First-principles data

monoclinic AgPbBrCl2 (#6); DFT (r2SCAN); highest Γ-point phonon frequency of the simulation cell: 208.3 cm-1; mixing enthalpy with respect to Pm AgPbBr3 and Pm AgPbCl3: -0.042 meV per atom
RbNaLi2S2 (P4mm); TASK; me*: 0.48 m₀
BaSrNi2Ru2Ge4 (C222); optB88-vdW; near-Fermi-level density of states (DOS, window half-width ≈ 0.2 eV): 0.364 states/eV per atom
MgTeO4 (I-4); rev-vdW-DF2 (remark: doubtful: it includes the strain energy of another functional's geometry); formation energy from the elements: -1.50 eV/atom
tetragonal Nb2Pt (#140), cell parameters taken from Nb2Co; r2SCAN+rVV10; near-Fermi-level density of states (DOS, window half-width ≈ 0.2 eV): 0.872 states/eV per atom
rhombohedral YLiO2 (#166); DFT (LDA); calculated smallest direct gap: 3.495 eV
orthorhombic GaAlIn2NAs3 (#25); DFT (r2SCAN); calculated band-gap energy: 0.00 eV
tetragonal TiV2Ir (#131); DFT-PBEsol; lowest zone-center optical phonon frequency (negative if imaginary): 133.6 cm-1; phonon contribution to the basal-plane electrical resistivity at 300 K: 28.70 uOhm cm; phonon resistivity ρph parallel to c at T = 300 K: 19.57 uOhm cm; electron-phonon coupling constant λ: 0.358; electron mean free path λ (300 K): 4.671 nm
cubic Mg4ZnCd3Hg4 (#215); DFT-PBEsol; formation energy from the elements: -0.04 eV/atom
monoclinic In6AsPS4 (#12); DFT (r2SCAN); density: 5.813 g/cm3; avg. NN distance rNN: 2.768 angstrom; lattice constant a: 20.47 angstrom; lattice constant b: 3.972 angstrom; c-axis length: 6.884 angstrom; conventional unit cell angle β: 109.6 deg
rhombohedral MgZn4S2Se3 (#160); MACE-MPA-0 (machine-learned potential); formation energy from the elements: -0.87 eV/atom
orthorhombic LaTi2CoIr (#63); vdW-DF-cx (remark: doubtful: it includes the strain energy of another functional's geometry); formation energy from the elements: -0.52 eV/atom